When BaSrF4 (P4/nmm) (+1% biaxial strain in the (001) plane, other dimensions held) is calculated with HSE06@PBE, the calculated smallest direct gap is 8.890 eV.
We ran DFT-PBEsol on Bi₄O₄TeSe (Cmmm) (+2% strain applied along the [010] axis) (remark: doubtful: the gap is so narrow that the bands may be crossed or inverted) and found that its calculated smallest direct gap is 0.869 eV.